orthorhombic BaSi2 by PBEsol, with HSE06's band energies -> valley factor for conduction electrons 2.1